Calculated properties

Calculations on the Ba₃Bi₄O₁₂(310) surface [Im3̄m] with r²SCAN yield a specific surface energy of 0.80 J/m^2.